## bixbyite diindium trioxide, Sc at the In position, charge +1, spin 1/2, on the In site with 6 O at a mean 2.19 Å, about C1 symmetry, nucleus: Sc with 6 O at 2.06 to 2.21 Å, part of the defect, 2.19 Å from the atom with the most spin
DD-PBE0 on HSE06 geometries results
remark: not checked against measurements
CQ(⁴⁵Sc): -21.4 MHz